Calculated properties

With vdW-DF, we obtain for trivanadium tetrasulfide(0001) (P6_3/m) (4.8 Å slab) a DOS near EF (about ±0.2 eV) of 0.713 states/eV per atom.

With MACE-MPA-0 (machine-learned potential), we obtain for PbSeSnTe(11-20) (R3m) (6.7 Å slab) a surface energy σ of 0.33 J/m^2.

With MACE-MPA-0 (machine-learned potential), we obtain for a neutral C vacancy (site 1 of 5) in C5Si4Sn (R3m) (40-atom supercell, referenced to the pure elements) a formation enthalpy of 3.09 eV.

With GGA-PBEsol, we obtain for monoclinic lithium metaborate(010) (10.9 Å slab) a VBM depth below vacuum of 6.44 eV.

Calculations on Cl6Cs2GePb (Fm-3m) with GGA-PBEsol (remark: doubtful: the cell and its end members may not have kept one structure) yield a formation energy referenced to the R3m phases of CsGeCl3 and CsPbCl3 of 3.687 meV per atom.

With r²SCAN+rVV10, we obtain for Sb on the S site (next to 3 W) in S4TaW (P-6m2) (1/16 substitution) (remark: doubtful: it includes the strain energy of another functional's geometry) a ΔE_sub of 2.82 eV.

Calculations on AlAs3Ga2(010) (Cmc2_1) (6.9 Å slab) with HSE06@PBE yield a VBM depth below vacuum of 5.50 eV.

With PBE+D3(BJ), we obtain for a sheet of Ge2RhVTe6 (R3) (2 layers) a cleavage energy of 0.52 J/m^2.

Calculations on a neutral O vacancy (2-fold site) in bismuth chromite (R32) (periodic cell with 30 atoms) with GGA-PBE yield an avg. 1NN radial relaxation around the defect (+ outward, − inward) of 0.241 angstrom and a maximum change in position of a host atom of 0.260 angstrom.

With r²SCAN+D3(BJ), we obtain for a sheet of 3R-MoSSe (R3m) (1 layer) (remark: doubtful) a VBM depth below vacuum of 5.47 eV.

Calculations on hafnium titanate(100) (I-4m2) (5.8 Å slab) with LDA yield a VBM depth below vacuum of 6.79 eV.

With r²SCAN, we obtain for CaO6RuSrZr (I-4) (remark: doubtful: it includes the strain energy of another functional's geometry) an E_f of -2.79 eV/atom.

With r²SCAN0, we obtain for NaNO2 (Imm2) a calculated energy gap of 5.45 eV. Experiment gives it an optical gap of 3.14 eV (293 K).

With PBE+D3(BJ), we obtain for 1T-SSeSn an electron effective mass of 0.32 mₑ.

With SevenNet-0+D3(BJ) (machine-learned potential), we obtain for Zn on the Al site in Al4As3P (P-43m) (1/16 substitution) a ΔE_sub of 0.56 eV.

Calculations on a sheet of Ga2SSe (P-3m1) (N = 3 layers) with PBE+D3 yield a calculated energy gap of 1.46 eV.

With GGA-PBE, we obtain for the (11-20) surface of CdHgSSe (R3m) (8.6 Å film) a surface energy σ of 0.20 J/m^2.

With HSE06@PBE, we obtain for a sheet of Hf3SSe5 (Cm) (layer number N = 1) a VBM depth below vacuum of 6.02 eV.

With rev-vdW-DF2, we obtain for GaGeSbTe4 (R3m) an atomic volume of 28.9 Å³ per atom.

Calculations on a neutral P-on-In antisite (next to 1 P and 3 Sb) in In2PSb (P3m1) (36-atom cell, from the pure elements) with r²SCAN yield a formation enthalpy of 1.91 eV.

Calculations on a sheet of cadmium dichloride (R-3m) (N = 5 layers) with r²SCAN+D3(BJ) yield a VBM depth below vacuum of 8.32 eV.

Calculations on a sheet of PbBr2 (Cmce) (3 layers) with r²SCAN yield an electron affinity of 4.15 eV.

Calculations on B2 ruthenium monoaluminide(110) (Pm-3m) (12.6 Å slab) with PW91 yield a DOS near EF (about ±0.2 eV) of 0.929 states/eV per atom.

With rVV10, we obtain for MoSSe3W (P3m1) a unit-cell edge length a of 3.318 angstrom and a lattice parameter c of 12.97 angstrom.